DFT results

r²SCAN+rVV10 run on bare Pnma-NiSi(010) (shortest cell edge along b), C atom (bonded to 3 H and C; one of 6 alike) of intact adsorbed SiH2(NHtBu)2, at a coverage of 0.44/nm² (remark: the thin slab distorts; the surface is metastable, as it has a lower form) finished: bond length C-H = 1.09 Å, bond length C-C = 1.53 Å, height above the adsorbate-free surface's top heavy atom = 5.7 Å
r²SCAN+rVV10 run on hydroxylated α-cristobalite SiO2(101) (single silanols, 4.9 OH/nm²), C atom (in C9H17N2O3Ti; bonded to H and 2 C; C-C 1.34 to 1.49 Å) of the adsorbed product of the step O-Ti(C5H5)(NMe2)2* + O3 → O-Ti(NMe2)2(C5H5O3)* (earlier: TiCp(NMe2)3 binds at O-H and loses NMe2 as HNMe2), at a coverage of 0.61/nm² (remark: the product may have lower forms) finished: bond length C-H = 1.08 Å, height above the adsorbate-free surface's top heavy atom = 2.9 Å
r²SCAN+rVV10 run on uncovered (111) face of copper, C atom (bonded to 3 H and N; one of 6 alike) of intact adsorbed As(NMe2)3, at a coverage of 1.14/nm² finished: bond length C-H = 1.10 Å, bond length C-N = 1.44 Å, height above the adsorbate-free surface's top heavy atom = 3.2 Å
r²SCAN+rVV10 run on clean cubic TaN(100) in a distorted geometry, C atom (bonded to 2 H and C, and to Ta of the surface; one of 2 alike) of intact adsorbed C2H4, at a coverage of 0.65/nm² (remark: the thin slab distorts; the surface is metastable, as it has a lower form) finished: bond length C-H = 1.10 Å, bond length C-C = 1.55 Å, bond length C-Ta (to the surface) = 2.21 Å, height above the adsorbate-free surface's top heavy atom = 1.6 Å
r²SCAN+rVV10 run on hydroxylated (001) face of anatase-phase TiO2 bearing 4.7 terminal OH groups per square nanometer, C atom (in C2H4O; bonded to H, O and C, and to O of the surface) of reacted MeCHO (turned into C2H5O2 (with OH from the slab, on Ti)), at a coverage of 0.78/nm² (remark: the real surface's full reconstruction is left out; other products may be lower) finished: bond length C-H = 1.10 Å, bond length C-O = 1.41 Å, bond length C-C = 1.51 Å, bond length C-O (to the surface) = 1.42 Å, height above the adsorbate-free surface's top heavy atom = 1.1 Å
r²SCAN+rVV10 run on clean monoclinic HfO2(-111) surface, C atom (in C4H10Ga; bonded to 2 H, C and Ga; one of 2 alike) of the adsorbed product of the step GaEt3 → GaEt2* + Et*, at a coverage of 0.76/nm² (remark: the product may have lower forms) finished: bond length C-H = 1.09 Å, bond length C-C = 1.53 Å, bond length C-Ga = 1.97 Å, height above the adsorbate-free surface's top heavy atom = 2.2 Å
r²SCAN+rVV10 run on (10-10)-oriented β-Si3N4 with surface concentrations of 4.5 × 10¹⁴ NH2/cm² and 4.5 × 10¹⁴ NH/cm², C atom (bonded to 3 H and Al; C-Al 1.98 Å) of intact adsorbed AlMe3, at a coverage of 0.76/nm² finished: bond length C-H = 1.10 Å, height above the adsorbate-free surface's top heavy atom = 3.0 Å
r²SCAN+rVV10 run on uncovered (111) face of iridium, C atom (bonded to H and 2 C, and to Ir of the surface; C-C 1.44 to 1.48 Å, C-surface Ir 2.23 Å) of intact adsorbed RuCp2, at a coverage of 0.98/nm² (remark: partly dissociated, with a bond stretched by over 18%; at best metastable, as a reacted form is lower) finished: bond length C-H = 1.09 Å, height above the adsorbate-free surface's top heavy atom = 2.1 Å
r²SCAN+rVV10 run on bare Si0.5Ge0.5(100) slab with surface dimers buckled in a p(2 × 2) pattern, C atom (in CH3; bonded to 3 H, and to Si of the surface) of reacted GaMe3 (split into C2H6Ga (on Ge) and CH3 (on Si)), at a coverage of 0.82/nm² (remark: one random arrangement of the alloy; other products may be lower) finished: bond length C-H = 1.09 Å, bond length C-Si (to the surface) = 1.88 Å, height above the adsorbate-free surface's top heavy atom = 1.4 Å